| compound | symmetry | case | method | remark | result |
|---|---|---|---|---|---|
| wurtzite InN | - | arsenic replacing indium (AsIn) | DD-RSH-CAM | a further charge may be stable; this method missed its lab check | highest stable charge 2 e; lowest stable charge 0.00 e |
| tetragonal BaTiO3 | P4mm | antimony replacing barium (SbBa) | r2SCAN with HSE06 band edges | the perfect host is probably unstable at 0 K; a further charge may be stable | highest stable charge 3 e; lowest stable charge 1 e |
| 4H-SiC | - | lithium replacing carbon (LiC), at the 2a Wyckoff position with 4 Si nearest neighbours, average distance 1.89 Å | DD-RSH-CAM | a further charge may be stable | highest stable charge 3 e; lowest stable charge -1 e |
| alpha-Al2O3 | - | nitrogen at an interstitial site (N_i) | r2SCAN with HSE06 band edges | a lower state may be missing; a further charge may be stable | highest stable charge 3 e |
| cubic SrTiO3 | Pm-3m | Cr on Sr's site | r2SCAN with HSE06 band edges | a further charge may be stable; this method missed its lab check | highest stable charge 4 e; lowest stable charge 0.00 e |
| In3AlAs4 | P-43m | interstitial Co, an ordered alloy | DD-RSH-CAM | a lower state may be missing; a further charge may be stable; this method missed its lab check | highest stable charge 2 e; lowest stable charge 0.00 e |
| B-Ta2O5 | - | carbon at an interstitial site (C_i) | r2SCAN with HSE06 band edges | a lower state may be missing; a further charge may be stable | highest stable charge 4 e; lowest stable charge -2 e |
| c-Si | - | yttrium substitutional (YSi) | r2SCAN with HSE06 band edges | this method missed its lab check | highest stable charge 1 e; lowest stable charge -1 e |
| cubic BAs | - | hafnium replacing boron (HfB) | HSE06 | this method missed its lab check | highest stable charge 1 e; lowest stable charge -1 e |
| ordered In0.125Al0.875N | Cm | germanium replacing aluminum (GeAl), ordered-alloy cell, site 4b, N coordination number 4, mean interatomic distance to these N atoms 1.89 Å | HSE06 | a lower state may be missing; a further charge may be stable; this method missed its lab check | highest stable charge 1 e; lowest stable charge 0.00 e |
| β-Si3N4 | P63/m | interstitial O | DD-RSH-CAM | a lower state may be missing; the carriers may be the host's own; a charge may not be stable; this method missed its lab check | highest stable charge 2 e |
| ordered Ge0.25Si0.75 | P-4m2 | silver replacing germanium (AgGe), ordered alloy | DD-RSH-CAM | this method missed its lab check | highest stable charge 1 e; lowest stable charge -1 e |
| ordered Hf0.5Zr0.5O2 | P-1 | silicon at an interstitial site (Si_i), ordered alloy | DD-RSH-CAM | a further charge may be stable; a lower state may be missing; this method missed its lab check | highest stable charge 4 e; lowest stable charge 0.00 e |
| FeSi-type RuSi | P2_13 | hydrogen at an interstitial site (H_i) | HSE06 | this method missed its lab check | highest stable charge 1 e; lowest stable charge 0.00 e |
| molybdenite (MoS2) | P6_3/mmc | magnesium replacing molybdenum (MgMo) | DD-RSH-CAM | a further charge may be stable | highest stable charge 0.00 e |
| anatase TiO2 | I41/amd | interstitial H | HSE06 | - | highest stable charge 1 e; lowest stable charge 0.00 e |
| anosovite-type Ta3N5 | - | lithium at an interstitial site (Li_i) | r2SCAN with HSE06 band edges | a lower state may be missing | highest stable charge 1 e; lowest stable charge 0.00 e |
| γ-InSe | - | boron replacing selenium (BSe), at the 3a Wyckoff position with 3 In nearest neighbours, average distance 2.65 Å | DD-RSH-CAM | - | highest stable charge 0.00 e; lowest stable charge -1 e |
| h-BN | P6_3/mmc | gold at an interstitial site (Au_i) | DD-RSH-CAM | a lower state may be missing; this method missed its lab check | highest stable charge 1 e; lowest stable charge -1 e |
| zinc-blende Ge0.5Si0.5 | - | sodium at an interstitial site (Na_i) | r2SCAN with HSE06 band edges | a lower state may be missing | highest stable charge 1 e; lowest stable charge 0.00 e |
| monoclinic ZrO2 | - | phosphorus at an interstitial site (P_i) | DD-RSH-CAM | a lower state may be missing; this method missed its lab check | highest stable charge 5 e; lowest stable charge -3 e |
| monoclinic HfO2 | P2_1/c | zirconium replacing hafnium (ZrHf) | r2SCAN with HSE06 band edges | a further charge may be stable | highest stable charge 0.00 e |
| ferroelectric LiNbO3 | R3c | Ta on Nb's site | r2SCAN with HSE06 band edges | the carriers may be the host's own; a charge may not be stable; a further charge may be stable | highest stable charge 4 e |
| wurtzite ZnO | - | platinum at an interstitial site (Pt_i) | r2SCAN with HSE06 band edges | a further charge may be stable; a lower state may be missing | highest stable charge 4 e; lowest stable charge 2 e |